First-principles data

* the gas-phase protolysis Ni(CH2CHCH2)2 + CH3OH → Ni(CH2CHCH2)(CH3O) + CH3CHCH2: PW6B95-D3(BJ)//ωB97X-D3(BJ) (remark: the same calculation in ωB97M-V missed its lab check on activation energies; the saddle lies below the separated products; part of the path wasn't followed, so the barrier may be higher) activation enthalpy at 298 K (from separated reactants, singlet path) 52.0 kJ/mol
* gas-phase reaction Hf(CH3O)3Cp + Si(OH)2(OSiH3)2 → Hf(OSi(OH)(OSiH3)2)(CH3O)3 + CpH, second reactant: a molecular model of a geminal silanol; surface modeled: silica: PBE0-D3(BJ)//ωB97X-D3(BJ) (remark: not checked against measurements) activation enthalpy at 298 K (from separated reactants, singlet path) 10.8 kJ/mol
* gas-phase reaction CH3C(O)OH + cyclo[OSiH2OSiH2] → CH3C(O)OSiH2OSiH2OH, second reactant: a molecular model of a siloxane ring of two Si; surface modeled: silica: r2SCAN-D4//ωB97X-D3(BJ) (remark: not checked against measurements) activation enthalpy at 298 K (from separated reactants, singlet path) -40.8 kJ/mol
* vapor-phase ligand metathesis of SiHCl3 with Si2H6 giving SiH2Cl2 and SiH3SiH2Cl: ωB97M-V//ωB97X-D3(BJ) (remark: not checked against measurements) activation enthalpy at 298 K (from separated reactants, singlet path) 178.8 kJ/mol
* the gas-phase reaction CH3C(NH)NH2 → CH3CN + NH3: RPBE//PBE0-D3(BJ) (remark: the same calculation in ωB97M-V missed its lab check on main-group barriers) activation enthalpy at 298 K (one step) 239.5 kJ/mol
* the gas-phase ligand exchange MoOCl3 + SiH(CH3)3 → MoH(O)Cl2 + SiCl(CH3)3: ωB97M-V//ωB97X-D3(BJ) (remark: not checked against measurements) activation enthalpy at 298 K (from separated reactants, doublet path) 15.6 kJ/mol
* gas-phase reaction cyclo[CH2CH2CH2CH2CH2] → cyclo[CH2CH2CH2CHCH] + H2: r2SCAN-D4//PBE0-D3(BJ) (remark: the same calculation in ωB97M-V missed its lab check on main-group barriers) activation enthalpy at 298 K (one step) 463.2 kJ/mol
* the gas-phase reaction AlH3 + NH3 → AlH2(NH2) + H2: CCSD(T)//PBE0-D3(BJ) (remark: not checked against measurements; the barrier from the reactants' complex may be much higher) activation enthalpy at 298 K (one step, from separated reactants) 6.0 kJ/mol
* gas-phase reaction TiBr4 + NH3 → TiBr3(NH2) + HBr: r2SCAN-D4//PBE0-D3(BJ) (remark: not checked against measurements; the saddle lies below the separated products; the barrier from the reactants' complex may be much higher) activation enthalpy at 298 K (one step, from separated reactants) 65.1 kJ/mol
* the gas-phase ligand exchange Hf(CH3O)4 + Si2H6 → HfH(CH3O)3 + CH3OSiH2SiH3: PW6B95-D3(BJ)//ωB97X-D3(BJ) (remark: not checked against measurements; the saddle lies below the separated products) activation enthalpy at 298 K (from separated reactants, singlet path) 29.3 kJ/mol
* gas-phase reaction SiHMe3 + NH3 → SiMe3(NH2) + H2: CCSD(T)//PBE0-D3(BJ) (remark: not checked against measurements; the barrier from the reactants' complex may be much higher) activation enthalpy at 298 K (one step, from separated reactants) 181.9 kJ/mol
* vapor-phase ligand metathesis of B(CH3)3 with AlCl3 giving BCl(CH3)2 and Al(CH3)Cl2: PBE0-D3(BJ)//ωB97X-D3(BJ) (remark: not checked against measurements; the saddle lies below the separated products) activation enthalpy at 298 K (from separated reactants, singlet path) 12.6 kJ/mol